formula	space group	case	theory	result
MoTiCSi	R3m, #160	external pressure of 1.5 GPa	TPSS	N(E) within ~0.2 eV of EF 0.764 states/eV per atom; Fermi-surface average of vF 3.441 10⁵ m/s
Cu7Al	Fm-3m	-	DFT-PBEsol	formation energy per atom -0.1 eV per atom